r²SCAN predicts that a neutral O vacancy in BiSc<sub>2</sub>O<sub>2</sub> in I4/mmm, tetragonal has a vacancy-induced change in total magnetic moment of 0.00 Bohr magnetons. r2SCAN+rVV10 predicts that BeAu<sub>2</sub>O<sub>3</sub>(OH)F in Cmcm, orthorhombic has an average volume per atom of 12.2 Å3/atom. HSE predicts that PrGaO3 in R-3c (remark: 4f moments left out) has a total magnetic moment per atom of 0.00 μB/atom. r²SCAN predicts that Cs<sub>2</sub>Mg<sub>5</sub>(BF<sub>4</sub>)<sub>12</sub> in P-1, triclinic has an average volume per atom of 15.8 Å3/atom.